Calculated properties

According to r2SCAN, the 12 O atoms (those within 4 Å of the defect) at an O vacancy (charge +2; the missing O was bonded to 1 In, 1 Ga and 2 Zn; nearest metals Zn at 2.6 Å, Zn at 2.9 Å, Ga at 3.1 Å, In at 3.1 Å and In at 3.4 Å) in non-crystalline In–Ga–Zn oxide with [In]:[Ga]:[Zn] = 3:1:2 (remark: not checked against measurements; a learned potential made the glass; includes a lasting rearrangement of the glass; without the cell's charged background, about 0.2 eV higher per unit of positive charge) has an average initial-state O 1s BE shift vs. the same atoms in the defect-free cell of -0.05 eV. According to r2SCAN, the 10 non-hydroxyl O atoms (those within 4 Å of the defect) at interstitial H (charge +1; as a hydroxyl; nearest metals Zn at 2.4 Å, Zn at 2.5 Å, In at 2.6 Å, In at 2.7 Å and In at 2.9 Å) in non-crystalline In-Zn oxide of metal composition In:Zn = 2:1 (remark: not checked against measurements; a learned potential made the glass; without the cell's charged background, about 0.2 eV higher per unit of positive charge) has an average initial-state O 1s BE shift vs. the same atoms in the defect-free cell of 0.13 eV. At the r2SCAN level, the 12 non-hydroxyl O atoms (those within 4 Å of the defect) at interstitial H (charge -1; as a hydroxyl; nearest metals In at 2.6 Å, In at 2.7 Å, In at 2.8 Å, In at 2.8 Å and Zn at 3.1 Å) in non-crystalline In–Ga–Zn oxide with [In]:[Ga]:[Zn] = 4:2:3 (remark: not checked against measurements; a learned potential made the glass; it may ionize in a larger cell; metals trap two of the electrons, and in HSE06 such forms are almost never as stable as charge +1; includes a lasting rearrangement of the glass; without the cell's charged background, about 0.2 eV higher per unit of positive charge) shows an average initial-state O 1s BE shift vs. the same atoms in the defect-free cell of -0.22 eV. At the r2SCAN level, the 11 O atoms (those within 4 Å of the defect) at interstitial H (charge -1; as H on metal; nearest metals Zn at 1.7 Å, Zn at 1.7 Å, Zn at 2.6 Å, Zn at 2.6 Å and Zn at 2.7 Å) in non-crystalline In-Zn oxide of metal composition In:Zn = 1:3 (remark: not checked against measurements; a learned potential made the glass; usually not the lowest form at this charge; without the cell's charged background, about 0.2 eV higher per unit of positive charge) shows an average initial-state O 1s BE shift vs. the same atoms in the defect-free cell of -0.19 eV. According to r2SCAN, the 11 non-hydroxyl O atoms (those within 4 Å of the defect) at interstitial H (charge -1; as a hydroxyl; nearest metals Ga at 2.3 Å, Ga at 2.3 Å, Zn at 2.4 Å, Zn at 2.5 Å and In at 3.2 Å) in amorphous InGaZnO4 cooled from the melt at 270 K/ps (remark: not checked against measurements; a learned potential made the glass; metals trap two of the electrons, and in HSE06 such forms are almost never as stable as charge +1; includes a lasting rearrangement of the glass; without the cell's charged background, about 0.2 eV higher per unit of positive charge) has an average initial-state O 1s BE shift vs. the same atoms in the defect-free cell of 0.01 eV. According to r2SCAN, the 98 O atoms in non-crystalline In–Ga–Zn oxide with [In]:[Ga]:[Zn] = 2:2:1 (undefected host, quenched structure no. 7) (remark: not checked against measurements; a learned potential made the glass) has an initial-state O 1s core-electron binding energy (CEBE) relative to the mean of all O atoms, averaged across the 6 with bonds to 2 Ga and 1 Zn of -0.01 eV, an initial-state contribution to the oxygen 1s binding-energy shift, averaged over the 7 atoms bonded to 3 Ga and referenced to the average of all oxygen atoms of 0.30 eV, an initial-state O 1s core-electron binding energy (CEBE) relative to the mean of all O atoms, averaged across the 3 with bonds to 1 Ga and 2 Zn of -0.34 eV, an initial-state O 1s core-electron binding energy (CEBE) relative to the mean of all O atoms, averaged across the 13 with bonds to 2 In and 1 Ga of -0.18 eV, an initial-state O 1s core-electron binding energy (CEBE) relative to the mean of all O atoms, averaged across the 4 with bonds to 2 In and 2 Ga of -0.20 eV and an average O 1s binding energy of the 7 atoms bound to 2 In, 1 Ga and 1 Zn relative to that of all O atoms (initial-state approximation) of 0.11 eV. According to r2SCAN, the 12 O atoms (those within 4 Å of the defect) at interstitial H (charge -1; as H on metal; nearest metals Ga at 1.8 Å, In at 2.0 Å, Ga at 2.8 Å, Ga at 3.0 Å and Ga at 3.2 Å) in amorphous In-Ga-Zn oxide (In:Ga:Zn = 2:3:1) (remark: not checked against measurements; a learned potential made the glass; usually not the lowest form at this charge; without the cell's charged background, about 0.2 eV higher per unit of positive charge) has an average initial-state O 1s BE shift vs. the same atoms in the defect-free cell of -0.24 eV. According to PBEsol on HSE06 geometries, the model's 51 O atoms bonded to three Al in the amorphous Al2O3 in a stack of bilayer of a-ZrO2 on top of a-Al2O3 (remark: atoms' shifts narrowly missed their lab check; one small model of the interface; includes this model's interface dipole) has a mean O 1s chemical shift (initial state) from the average binding energy in the bulk-like region of the amorphous ZrO2 of -0.21 eV, a minimum O 1s binding energy shift without final-state screening, measured from the average line inside the amorphous ZrO2 of -1.04 eV and a max initial-state ΔEB(O 1s) relative to the average EB inside the amorphous ZrO2 of 0.52 eV. At the r2SCAN level, the 14 O atoms (those within 4 Å of the defect) at an O vacancy (charge 0; the missing O was bonded to 3 Ga; nearest metals Ga at 1.5 Å, Ga at 1.7 Å, Ga at 2.0 Å, Ga at 2.8 Å and Ga at 3.1 Å) in amorphous Ga2O3 (remark: not checked against measurements; a learned potential made the glass) shows an average initial-state O 1s BE shift vs. the same atoms in the defect-free cell of 0.06 eV. According to PBEsol on r²SCAN geometries, the model's 24 O atoms bonded to two Hf and one Zr in the orthorhombic Hf0.5Zr0.5O2 in a stack of TiN(111)/Hf0.5Zr0.5O2 (orthorhombic)/TiN(111) + 5.6 O/nm² (remark: atoms' shifts narrowly missed their lab check; one small model of the interface; the oxide has a head-to-head domain wall; the shift's zero is unsure by a few tenths of an eV) has a mean initial-state O 1s binding-energy shift (relative to the mean line 3 to 5.5 Å from the metal in the orthorhombic Hf0.5Zr0.5O2) of -0.35 eV, a lowest initial-state O 1s binding-energy shift (relative to the mean line 3 to 5.5 Å from the metal in the orthorhombic Hf0.5Zr0.5O2) of -0.55 eV and a highest initial-state O 1s binding-energy shift (relative to the mean line 3 to 5.5 Å from the metal in the orthorhombic Hf0.5Zr0.5O2) of -0.08 eV. At the r2SCAN level, the 12 O atoms (those within 4 Å of the defect) at an O vacancy (charge +2; the missing O was bonded to 2 In and 1 Ga; nearest metals Ga at 2.2 Å, In at 2.5 Å, In at 2.6 Å, Ga at 3.1 Å and In at 3.4 Å) in non-crystalline In–Ga–Zn oxide with [In]:[Ga]:[Zn] = 1:4:1 (remark: not checked against measurements; a learned potential made the glass; without the cell's charged background, about 0.2 eV higher per unit of positive charge) shows an average initial-state O 1s BE shift vs. the same atoms in the defect-free cell of 0.36 eV. According to PBEsol on HSE06 geometries, the model's 10 O atoms bonded to two Ga and one Zn in the amorphous InGa3Zn2O8 in a stack of amorphous HfO2 on amorphous InGa3Zn2O8 (remark: atoms' shifts narrowly missed their lab check; one small model of the interface) has a mean O 1s chemical shift (initial state) from the average binding energy in the bulk-like region of the amorphous InGa3Zn2O8 of -0.14 eV, a minimum O 1s binding energy shift without final-state screening, measured from the average line inside the amorphous InGa3Zn2O8 of -0.68 eV and a max initial-state ΔEB(O 1s) relative to the average EB inside the amorphous InGa3Zn2O8 of 0.57 eV. At the r2SCAN level, the 11 O atoms (those within 4 Å of the defect) at an O vacancy (charge 0; the missing O was bonded to 4 In; nearest metals In at 1.7 Å, In at 1.9 Å, In at 2.4 Å, In at 2.7 Å and In at 3.5 Å) in amorphous In-Ga-Zn oxide (In:Ga:Zn = 4:1:1) (remark: not checked against measurements; a learned potential made the glass) shows an average initial-state O 1s BE shift vs. the same atoms in the defect-free cell of 0.22 eV. At the r2SCAN level, the 13 non-hydroxyl O atoms (those within 4 Å of the defect) at interstitial H (charge +1; as a hydroxyl; nearest metals In at 2.5 Å, In at 2.6 Å, In at 2.8 Å, In at 2.9 Å and In at 2.9 Å) in non-crystalline In-Ga oxide of metal composition In:Ga = 3:1 (remark: not checked against measurements; a learned potential made the glass; without the cell's charged background, about 0.2 eV higher per unit of positive charge) shows an average initial-state O 1s BE shift vs. the same atoms in the defect-free cell of 0.16 eV. At the r2SCAN level, the 11 O atoms (those within 4 Å of the defect) at an O vacancy (charge 0; the missing O was bonded to 1 In, 1 Ga and 1 Zn; nearest metals Ga at 1.4 Å, In at 1.8 Å, Zn at 2.0 Å, In at 3.6 Å and In at 3.8 Å) in amorphous In-Ga-Zn oxide (In:Ga:Zn = 2:1:1) (remark: not checked against measurements; a learned potential made the glass) shows an average initial-state O 1s BE shift vs. the same atoms in the defect-free cell of 0.05 eV. At the r2SCAN level, the 12 O atoms (those within 4 Å of the defect) at an O vacancy (charge +2; the missing O was bonded to 1 Ga and 2 Zn; nearest metals Ga at 1.8 Å, Zn at 2.1 Å, Zn at 2.2 Å, Ga at 3.2 Å and Zn at 3.5 Å) in non-crystalline Ga-Zn oxide of metal composition Ga:Zn = 1:1 (remark: not checked against measurements; a learned potential made the glass; without the cell's charged background, about 0.2 eV higher per unit of positive charge) shows an average initial-state O 1s BE shift vs. the same atoms in the defect-free cell of 0.13 eV. At the r2SCAN level, the 16 O atoms (those within 4 Å of the defect) at an O vacancy holding two H (charge 0; as two H on metals; the missing O was bonded to 1 In, 1 Ga and 2 Zn; nearest metals Zn at 2.0 Å, Zn at 2.0 Å, Ga at 2.5 Å, In at 2.8 Å and Zn at 3.1 Å) in amorphous In-Ga-Zn oxide (In:Ga:Zn = 2:1:2) (remark: not checked against measurements; a learned potential made the glass; includes a lasting rearrangement of the glass) shows an average initial-state O 1s BE shift vs. the same atoms in the defect-free cell of 0.03 eV. According to r2SCAN, the 12 O atoms (those within 4 Å of the defect) at an O vacancy (charge +2; the missing O was bonded to 1 In and 2 Ga; nearest metals Ga at 1.8 Å, Ga at 2.2 Å, In at 2.7 Å, Ga at 3.5 Å and Ga at 3.5 Å) in non-crystalline In-Ga oxide of metal composition In:Ga = 1:2 (remark: not checked against measurements; a learned potential made the glass; includes a lasting rearrangement of the glass; without the cell's charged background, about 0.2 eV higher per unit of positive charge) has an average initial-state O 1s BE shift vs. the same atoms in the defect-free cell of -0.03 eV. According to r2SCAN, the 12 O atoms (those within 4 Å of the defect) at interstitial H (charge -1; as H on metal; nearest metals Ga at 1.6 Å, Zn at 2.0 Å, Ga at 2.6 Å, Ga at 2.9 Å and Ga at 3.0 Å) in non-crystalline In–Ga–Zn oxide with [In]:[Ga]:[Zn] = 1:3:2 (remark: not checked against measurements; a learned potential made the glass; usually not the lowest form at this charge; without the cell's charged background, about 0.2 eV higher per unit of positive charge) has an average initial-state O 1s BE shift vs. the same atoms in the defect-free cell of -0.10 eV. According to r2SCAN, the 11 O atoms (those within 4 Å of the defect) at an O vacancy (charge +2; the missing O was bonded to 3 In; nearest metals In at 2.1 Å, In at 2.3 Å, In at 2.5 Å, In at 2.9 Å and In at 3.4 Å) in non-crystalline In–Ga–Zn oxide with [In]:[Ga]:[Zn] = 10:1:1 (remark: not checked against measurements; a learned potential made the glass; without the cell's charged background, about 0.2 eV higher per unit of positive charge) has an average initial-state O 1s BE shift vs. the same atoms in the defect-free cell of 0.16 eV. According to r2SCAN, the 13 O atoms (those within 4 Å of the defect) at an O vacancy (charge 0; the missing O was bonded to 3 In and 1 Zn; nearest metals In at 1.7 Å, In at 1.8 Å, In at 2.7 Å, Zn at 2.7 Å and In at 3.6 Å) in non-crystalline In–Ga–Zn oxide with [In]:[Ga]:[Zn] = 5:1:3 (remark: not checked against measurements; a learned potential made the glass) has an average initial-state O 1s BE shift vs. the same atoms in the defect-free cell of -0.04 eV. According to r2SCAN, the 22 O atoms (those within 4 Å of the defect) at an O vacancy holding one H (charge +1; as H on metal; the missing O was bonded to 1 In and 2 Ga; nearest metals Ga at 2.1 Å, Ga at 2.5 Å, In at 3.1 Å, Ga at 3.2 Å and Ga at 3.6 Å) in non-crystalline In-Ga oxide of metal composition In:Ga = 2:1 (remark: not checked against measurements; a learned potential made the glass; without the cell's charged background, about 0.2 eV higher per unit of positive charge) has an average initial-state O 1s BE shift vs. the same atoms in the defect-free cell of 0.17 eV. At the PBEsol on HSE06 geometries level, the model's 2 O atoms bonded to three Zr and one Si in the amorphous ZrO2 in a stack of ZrO2 on Si(001) with an interfacial SiO2 layer (remark: atoms' shifts narrowly missed their lab check; one small model of the interface; includes this model's interface dipole) shows an average initial-state O 1s XPS shift from the mean binding energy inside the amorphous SiO2 on the top side of the channel of 0.49 eV, a lowest O 1s binding energy shift in the initial-state approximation with respect to the average line position within the amorphous SiO2 on top of the channel of 0.48 eV and an initial-state shift of the oxygen 1s binding energy (highest value, relative to the mean inside the amorphous SiO2 on the channel's upper face) of 0.50 eV. According to r2SCAN, the 9 O atoms (those within 4 Å of the defect) at interstitial H (charge -1; as H on metal; nearest metals Zn at 1.7 Å, In at 1.9 Å, Ga at 2.9 Å, Zn at 3.4 Å and Zn at 3.5 Å) in amorphous In-Ga-Zn oxide (In:Ga:Zn = 1:1:2) (remark: not checked against measurements; a learned potential made the glass; usually not the lowest form at this charge; without the cell's charged background, about 0.2 eV higher per unit of positive charge) has an average initial-state O 1s BE shift vs. the same atoms in the defect-free cell of 0.01 eV. At the PBEsol on r²SCAN geometries level, the model's 6 O atoms bonded to two Hf and two W in the amorphous HfO2 in a stack of amorphous HfO2 between W(110) electrodes with 6.2 more O per nm² (remark: atoms' shifts narrowly missed their lab check; one small model of the interface; the stack has a lower, rebuilt form; the shift's zero is unsure by a few tenths of an eV) shows an average initial-state contribution to the O 1s binding-energy shift, measured from the mean line 3 to 5.5 Å into the amorphous HfO2 from the metal of 0.47 eV, a lowest oxygen 1s core-level binding-energy shift (initial state) from the average over the amorphous HfO2 region 3 to 5.5 Å from the metal of 0.31 eV and a maximum O 1s initial-state CLS with respect to the average line position 3–5.5 Å from the metal in a-HfO2 of 0.59 eV. At the r2SCAN level, the 17 O atoms (those within 4 Å of the defect) at an O vacancy holding two H (charge 0; as two H on metals; the missing O was bonded to 1 In and 3 Zn; nearest metals Zn at 1.9 Å, Zn at 2.1 Å, In at 2.1 Å, Zn at 2.8 Å and Zn at 3.3 Å) in amorphous In-Ga-Zn oxide (In:Ga:Zn = 3:1:1) (remark: not checked against measurements; a learned potential made the glass) shows an average initial-state O 1s BE shift vs. the same atoms in the defect-free cell of -0.03 eV. At the PBEsol on HSE06 geometries level, the model's 4 O atoms bonded to one Ga and one Si in the amorphous SiO2 in a stack of non-crystalline SiO2 on the (-201) plane of beta-phase Ga2O3 (remark: atoms' shifts narrowly missed their lab check; one small model of the interface; includes this model's interface dipole) shows a mean initial-state O 1s binding-energy shift (relative to the mean line inside the β-Ga2O3) of -0.81 eV, a lowest initial-state O 1s binding-energy shift (relative to the mean line inside the β-Ga2O3) of -0.99 eV and a highest initial-state O 1s binding-energy shift (relative to the mean line inside the β-Ga2O3) of -0.49 eV. At the r2SCAN level, the 20 O atoms (those within 4 Å of the defect) at an O vacancy holding one H (charge +1; as H on metal; the missing O was bonded to 4 In; nearest metals In at 2.2 Å, In at 2.3 Å, In at 2.5 Å, In at 2.7 Å and Zn at 2.9 Å) in non-crystalline In-Zn oxide of metal composition In:Zn = 5:1 (remark: not checked against measurements; a learned potential made the glass; without the cell's charged background, about 0.2 eV higher per unit of positive charge) shows an average initial-state O 1s BE shift vs. the same atoms in the defect-free cell of 0.05 eV. According to r2SCAN, the 12 non-hydroxyl O atoms (those within 4 Å of the defect) at interstitial H (charge +1; as a hydroxyl; nearest metals In at 2.3 Å, Zn at 2.5 Å, In at 2.6 Å, Zn at 3.0 Å and In at 3.1 Å) in non-crystalline In–Ga–Zn oxide with [In]:[Ga]:[Zn] = 2:1:3 (remark: not checked against measurements; a learned potential made the glass; without the cell's charged background, about 0.2 eV higher per unit of positive charge) has an average initial-state O 1s BE shift vs. the same atoms in the defect-free cell of 0.11 eV. According to r2SCAN, the 11 O atoms (those within 4 Å of the defect) at an O vacancy (charge 0; the missing O was bonded to 4 In; nearest metals In at 1.9 Å, In at 2.1 Å, In at 2.2 Å, In at 2.4 Å and Zn at 3.5 Å) in non-crystalline In-Zn oxide of metal composition In:Zn = 1:1 (remark: not checked against measurements; a learned potential made the glass; it may ionize in a larger cell) has an average initial-state O 1s BE shift vs. the same atoms in the defect-free cell of 0.07 eV. According to PBEsol on HSE06 geometries, the model's 68 O atoms bonded to two Si in the amorphous SiO2 in a stack of SiO2/strained-Si0.75Ge0.25(001) (in-plane lattice constant of Si) (remark: atoms' shifts narrowly missed their lab check; one small model of the interface; the alloy is an ordered stand-in) has a mean O 1s chemical shift (initial state) from the average binding energy in the bulk-like region of the amorphous SiO2 of 0.04 eV, a minimum O 1s binding energy shift without final-state screening, measured from the average line inside the amorphous SiO2 of -0.26 eV and a max initial-state ΔEB(O 1s) relative to the average EB inside the amorphous SiO2 of 0.36 eV. At the PBEsol on HSE06 geometries level, the model's 2 O atoms bonded to three Al and one Ga in the amorphous Al2O3 in a stack of bilayer of a-Al2O3 on top of a-InGaZnO4 (remark: atoms' shifts narrowly missed their lab check; one small model of the interface; the band offset between the layers probably has the wrong sign) shows a mean O 1s chemical shift (initial state) from the average binding energy in the bulk-like region of the amorphous InGaZnO4 of 0.29 eV, a minimum O 1s binding energy shift without final-state screening, measured from the average line inside the amorphous InGaZnO4 of 0.05 eV and a max initial-state ΔEB(O 1s) relative to the average EB inside the amorphous InGaZnO4 of 0.53 eV.